ZnCo$_4$Fe$_{11}$Hf$_8$ in Pmm2 by DFT-r2SCAN -> ΔH$_f$ -0.2 eV/atom
Sn$_4$MoHf in F222 by DFT-r2SCAN -> volume 23 Å³ per atom